a free-standing (001) film of 6 cation layers cut from monoclinic (P21/c) Hf0.5Zr0.5O2, Hf and Zr in alternate planes, 2×1 cell, bare, doped with 1 Ge for Hf per 53 Å² cell, dopants in the outermost cation layer at the face with the lower vacuum level before doping
functional: one-shot HSE06 on r²SCAN+rVV10 orbitals and geometries
remark: the same calculation in r2SCAN+rVV10 missed its lab check; includes a lasting rearrangement of the host
E_seg of Ge from mid-film, negative = favorable: -1.226 eV per Ge